1. β-Si3N4(0001) with 6.0 NH2 and 6.0 NH per nm², band of the bend of NH bonded to two Si (mixed with the antisymmetric Si-N stretch of NH bonded to two Si; the lower in wavenumber of 2 such; one mode per cell) at the reacting site after the step Ru(dmbd)(CO)3 → Ru(dmbd)(CO)2* + CO (dmbd = 2,3-dimethylbutadiene), 1.5 nm² cell: rev-vdW-DF2 (remark: not checked against measurements; the product may have lower forms) infrared intensity (per cell, field normal to the surface) 11 km/mol
2. low-cristobalite SiO2(101) (single-silanol coverage: 4.9 nm⁻²), band of the bend of CH bonded to two C and Mg (mixed with the C-C stretch of CH bonded to two C and Mg; the highest in wavenumber of 4 such; 2 modes per cell) at the reacting site after the step O-SiMe3* + MgCp2 → O-Mg(C5H5)* + Si(C5H5)Me3 (earlier: SiMe3(NMe2) binds at O-H and loses NMe2 as HNMe2), 1.6 nm² supercell: rev-vdW-DF2 (remark: not checked against measurements; the product may have lower forms) infrared intensity (per cell, field normal to the surface) 1.9 km/mol
3. (0001)-oriented SiC (4H polytype) with one OH bonded to each uppermost silicon atom, band of the O-H stretch of hydrogen-bonded OH bonded to Hf and Si (the higher in wavenumber of 2 such; one mode per cell) at the reacting site after the step O-H* + Hf(NMe2)4 → O-Hf(NMe2)3* + HNMe2, 1.0 nm² supercell: rev-vdW-DF2 (remark: not checked against measurements; an idealized termination; the product may have lower forms) infrared intensity (per cell, field normal to the surface) 2.1 km/mol
4. bare monoclinic HfO2 (-111) slab, band of the symmetric C-H stretch of CH3 bonded to Si (the lower in wavenumber of 2 such; one mode per cell) at the reacting site after the step SiMe2(NMe2)2 → SiMe2(NMe2)* + NMe2*, 1.3 nm² supercell: DFT-PBEsol (remark: not checked against measurements; the product may have lower forms) infrared intensity (per cell, field normal to the surface) 60 km/mol
5. clean Ru(0001) surface, band of the skeletal bend at C bonded to O and W (mixed with the skeletal bend at W bonded to five C and four Ru; the higher in wavenumber of 2 such; 5 modes per cell) at the reacting site after the step W(CO)6 → W(CO)5* + CO*, 1.0 nm² supercell: DFT-PBEsol (remark: not checked against measurements; the product may have lower forms) infrared intensity (per cell, field normal to the surface) 16 km/mol
6. a-InGaZnO4 with 6.9 surface OH sites per nm², band of the Ga-O stretch of OH bonded to Ga and In (one mode per cell) at the reacting site after the step O-MoO2Cl* + H2O → O-MoO2(OH)* + HCl (earlier: MoO2Cl2 binds at O-H and loses Cl as HCl), 1.2 nm² supercell: rev-vdW-DF2 (remark: not checked against measurements; one small patch, and a learned potential made the glass; the product may have lower forms) infrared intensity (per cell, field normal to the surface) 0.6 km/mol
7. otherwise H-terminated Si(001)-2×1, band of the bend of SiH bonded to two Si (mixed with the bend of H bonded to two Si; the lower in wavenumber of 2 such; one mode per cell) at the reacting site after the step Cl* + H* → HCl(g) (with both atoms from the first of two neighbouring top atoms that aren't dimerised (SiH-Cl and SiH-H); each site atom also has an outer H), 2.4 nm² supercell: r2SCAN+rVV10 (remark: not checked against measurements; the product may have lower forms) infrared intensity (per cell, field normal to the surface) 0.1 km/mol
8. hydroxylated α-Al2O3(0001), with 15.3 bridging OH per nm², band of the bend of OH bonded to two Al (the 2nd highest in wavenumber of 3 such; 5 modes per cell) at the reacting site after the step O-H* + (O)2MoF4* → (O)3MoF3* + HF (earlier: MoF6 binds at O-H and loses F as HF, then the grafted group loses F as HF to another O-H), 1.4 nm² cell: DFT-PBEsol (remark: not checked against measurements; the product may have lower forms; rough, from few k-points) infrared intensity (per cell, summed over both in-plane directions) 860 km/mol
9. Ge(100)-(2×1) with the dangling bond of each dimer atom saturated by H, band of the N-C stretch of CH2 bonded to C and N (mixed with the N-C stretch of CH3 bonded to N; the higher in wavenumber of 2 such; one mode per cell) at the reacting site after the step Ge-H* + Hf(NEtMe)4 → Ge-NEtMe* + HfH(NEtMe)3, 1.3 nm² supercell: DFT-PBEsol (remark: not checked against measurements; the product may have lower forms) infrared intensity (per cell, field normal to the surface) 0.6 km/mol